First-principles data

* alpha-cristobalite SiO2 (101) surface carrying 4.9 × 10¹⁴ single silanols/cm², band of the torsion of OH bonded to Si (mixed with the bend of SiH bonded to two N and O; the lower in wavenumber of 2 such; one mode per cell) at the reacting site after the step Hf-O-H* + SiH(NMe2)3 → Hf-O-SiH(NMe2)2* + HNMe2 (earlier: HfCl4 binds at O-H and loses Cl as HCl, then H2O replaces the grafted group's Cl with OH, releasing HCl (three times)), A_cell = 1.6 nm²: rev-vdW-DF2 (remark: not checked against measurements; the product may have lower forms) IR band intensity per simulation cell (electric field along the surface normal) 3.9 km/mol